First-principles data

compound  space group  case  functional  remark  result
Al2.5Ni1.5C3  R-3m  random alloy  r2SCAN meta-GGA  -  average Al–C nearest-neighbor distance 2.05 angstrom; average Ni–C nearest-neighbor distance 2.03 angstrom
Sc3GaTe6  Cmc21  Si on Ga's site  r²SCAN+rVV10 with HSE06 band edges  -  (+/-) CTL above the VBM 0.77 eV; (+/-) CTL below the CBM 0.28 eV
trigonal Mg2Ir3Sb  P-3m1  neutral antimony monovacancy, Sb-rich chemical potentials  r2SCAN meta-GGA  ends as Ir on Sb's site beside a vacancy of Ir  defect formation enthalpy ΔHf 1.38 eV
orthorhombic Bi2O2(SeO4)  Ccce  (111) facet, O-terminated, with 2 Bi beneath  r2SCAN meta-GGA  -  mean in-plane tensile surface stress 0.2 N/m
rock-salt SrTe  Fm-3m  neutral Sr vacancy, Sr-rich  r²SCAN+rVV10  -  E_f (unrelaxed) 6.70 eV
GaAs  -  substitutional zinc impurity at the gallium site paired with a substitutional copper impurity at the gallium site  HSE06 hybrid DFT  another spin is within 0.1 eV  total spin moment for q = -1 2 Bohr magnetons
orthorhombic Ba2InGaO5  Imma  barium monovacancy  r²SCAN with HSE06 band edges  further charges may be stable  zero-phonon line (ZPL) for electron capture at q = -1 2.29 eV; structural relaxation energy after a defect of charge -1 captures an electron 0.92 eV; average phonon energy ⟨ħω⟩ for electron trapping at a defect of charge -1 43 meV; lower bound to the Huang-Rhys S factor for electron capture at a centre in charge state -1 21.5; classical CC-diagram barrier to nonradiative electron trapping by a defect of charge -1 0.52 eV; luminescence peak if a centre of charge -1 captures an electron radiatively 1.38 eV
V0.5Mn0.5O2  P42/mnm  random alloy  HSE06 hybrid DFT  -  theoretical energy band gap 1.68 eV